Calculated properties

With HSE06, we obtain for CaBi₂O₄ (calcium bismuth oxide) (No. 12) a V/N of 18 Å³ per atom.
With r²SCAN, we obtain for a neutral aluminum-on-zirconium antisite defect in intermetallic ZrIrCuAl (No. 216) (32-atom cell) a near-Fermi-level density of states (DOS, window half-width ≈ 0.4 eV) of 0.526 states/eV per atom.